Simulation summary

* near-interfacial O_i defect in a heterostructure of a-Al₂O₃ on bixbyite In₂O₃(001), 2.7 Å into the amorphous Al2O3 from interface 2, bonded to 1 Al + 1 In + 1 O at charge +2, bonded to 3 Al at charge -2: TASK (remark: one site in one model; the defect moves or rebonds away from this site; not converged with the cell's size; its depth differs with its charge; the same calculation in HSE06 missed its lab check) ε(0/-2) relative to the valence band maximum of bixbyite In₂O₃ 1.85 eV